Calculations on ordered Mg₀.₇₅Zn₀.₂₅S₀.₅Te₀.₅ in Pmm2 with r2SCAN+D4 yield a calculated E_gap of 1.9 eV.

Calculations on CaMnSbH in P4/nmm with DFT (LDA) (remark: not the ground state) yield a calculated E_gap of 0.0 eV.